First-principles data

According to SevenNet-0 (machine-learned potential), SiGe (space group Pm) (+0.8% uniaxial strain along [010]) has an atomic volume of 22.1 Å3/atom.